When Cu2HgO4 (P-1, No. 2) is calculated with r2SCAN, from the elastic constants, the longitudinal sound speed of a polycrystal is 3.46 km/s, the shear sound speed of a polycrystal is 1.71 km/s and the Debye temperature from the elastic constants is 210 K.
We ran r2SCAN+rVV10, from the elastic constants on LiCdInSe3 (P21) and found that its longitudinal sound speed of a polycrystal is 3.47 km/s, its shear sound speed of a polycrystal is 1.70 km/s and its Debye temperature from the elastic constants is 190 K.